Computed values

## Mn$_3$V$_2$PtC$_2$ (Cm)
r2SCAN+rVV10 results
remark: doubtful
net magnetic moment μ: 0.68 Bohr magnetons per atom

## ordered Sc$_{0.5}$In$_{0.375}$Al$_{0.125}$N (Pmm2), phosphorus-on-nitrogen substitution (P$_\text{N}$) (site 3 of 6), 1 in 16
HSE06 hybrid DFT results
remark: doubtful: it includes the strain energy of another functional's geometry
energy of substitution: 3.13 eV